SnCdCa (space group P6₃/mmc) / SevenNet-0 (machine-learned potential) / bulk elastic modulus 34 GPa